Compound & Space group & Case & Functional & Remark & Result \\
\hline
rhombohedral BiSbSeTe2 & R3m, rhombohedral & nanosheet, 1-layer slab & HSE06 hybrid DFT & - & computed band-gap energy 1.23 eV \\
orthorhombic TiSiO4 (100) & Cmmm, orthorhombic & 9.4-Å-thick slab & LDA+U & doubtful: it includes the strain energy of another functional's geometry & surface energy per unit area 1.36 J/m2 \\